Calculated properties

Within HSE06 hybrid DFT, the (100) surface of FeCuAl (P4/nmm) (4.4 Å film) is found to have an electron work function of 3.92 eV. Within optB88-vdW, the HfSb₂ (101) surface (I4/mcm) (4.5 Å slab) is found to have an electron work function of 4.55 eV. The (101) surface of Ru3ZnSi2 (P4/mmm) (11.1 Å film) was studied in r2SCAN meta-GGA, where its electron work function equals 4.39 eV. Within r²SCAN+D3(BJ), a 2D form of Ti₃VTe₈ (R-3m) (1-layer) is found to have an electron work function of 5.06 eV. A 2D form of ZnSnO₃ (R3m) (number of layers: 3) was studied in rev-vdW-DF2 (remark: doubtful), where its electron work function equals 5.58 eV. Within HSEsol+SOC, the PtAg (010) surface (Pmmn) (11.8 Å slab) (remark: doubtful: the cells may differ in a second way, such as a distortion that only some of them made, so their differences needn't come from the stated change) is found to have an electron work function of 5.07 eV. the VPd (001) surface (P4/nmm) (17.8 Å slab) was studied in HISS, where its electron work function equals 5.22 eV. the Sn₄SbP₂ (10-11) surface (R-3m) (10.5 Å slab) was studied in HISS, where its electron work function equals 4.70 eV. Within TM, a 2D form of HfTaS₃Se (Pm) (number of layers: 3) (remark: doubtful) is found to have an electron work function of 5.15 eV. Within HSE06 hybrid DFT, the (010) surface of Bi3SeS3 (P21/m) (5.7 Å film) is found to have an electron work function of 4.45 eV. Within DFT-LDA, the InGeTe₂ (11-20) surface (R-3m) (4.3 Å slab) (remark: doubtful) is found to have an electron work function of 4.57 eV. The (11-20) surface of Sc2PBi (R3m) (7.4 Å film) was studied in DFT-LDA, where its electron work function equals 4.17 eV. Within WC, the Au₈AgIn₂ (001) surface (Immm) (17.7 Å slab) is found to have an electron work function of 4.49 eV. Within rev-vdW-DF2, the CuGe₂P₃ (010) surface (Imm2) (11.3 Å slab) is found to have an electron work function of 4.98 eV. Within r2SCAN meta-GGA, the CrP₂ (100) surface (C2/m) (14.1 Å slab) is found to have an electron work function of 4.66 eV. the ordered Zr₀.₅Ti₀.₅Si (100) surface (Pmn2₁) (3.7 Å slab) was studied in DFT (PBEsol), where its electron work function equals 4.08 eV. Within DFT (PBEsol), the Ca₃Pt₄Ga₂ (010) surface (C2/m) (6.4 Å slab) is found to have an electron work function of 3.86 eV. The (100) surface of ScNbSi (P4/nmm) (5.8 Å film) was studied in DFT (PBEsol), where its electron work function equals 3.74 eV. Within r²SCAN+D3(BJ)-ATM, the MgScGa (10-10) surface (P-62m) (6.0 Å slab) is found to have an electron work function of 3.20 eV. Within HSE12s, the (100) surface of Zr6PdIn (I4/mmm) (8.8 Å film) is found to have an electron work function of 3.79 eV. The (010) surface of LaYCo2 (Amm2) (10.0 Å film) was studied in optB86b-vdW, where its electron work function equals 3.29 eV. Within HSE06 hybrid DFT, the ScZrTe (101) surface (P4/nmm) (10.9 Å slab) is found to have an electron work function of 3.19 eV. Within HISS, the MgScZr₂ (110) surface (Pmm2) (5.1 Å slab) is found to have an electron work function of 3.70 eV. Within HSE06 hybrid DFT, the (100) surface of BaCo2Ga5 (Immm) (6.1 Å film) is found to have an electron work function of 3.48 eV. Within DFT (PBEsol), the SrMg₂Ag₄ (100) surface (I4/mmm) (14.3 Å slab) is found to have an electron work function of 3.95 eV. The (110) surface of B2 TiRu (Pm-3m) (8.6 Å film) was studied in r2SCAN meta-GGA, where its electron work function equals 4.65 eV. Within r2SCAN meta-GGA, the NiCuAl (001) surface (Cmcm) (7.6 Å slab) is found to have an electron work function of 4.78 eV. Within MVS, the V₄NiGa (100) surface (Cmmm) (7.8 Å slab) is found to have an electron work function of 4.64 eV. Within r2SCAN meta-GGA, the (010) surface of TiPd (P21/m) (13.6 Å film) is found to have an electron work function of 4.16 eV. Within r²SCAN+SOC, the (10-10) surface of Ti2TaCu6 (P6/mmm) (12.6 Å film) is found to have an electron work function of 4.70 eV. the Ta₄FeCo (100) surface (I422) (12.1 Å slab) was studied in HSE06 hybrid DFT, where its electron work function equals 3.41 eV. A (11-20)-oriented film of SrAu₂AgAl₂ (~9 Å thick, outermost Ag replaced by Li) was studied in r2SCAN meta-GGA, where its electron work function equals 3.86 eV.